When BiMnO$_{6}$Sr$_{2}$ in C2/m is calculated with TASK, the magnetic moment is 0.4 μ_B/atom.
When DySe in Fm-3m is calculated with OFR2, the magnetic moment is 2.2 μ_B/atom.